DFT results

We ran r2SCAN+rVV10 on the (110) surface of LaSc2O4 (Cmcm) and found that its surface formation energy is 1.54 J m-2.
When the (100) surface of MgHf3N (Pm-3m) is calculated with r²SCAN, the surface formation energy is 1.74 J m-2.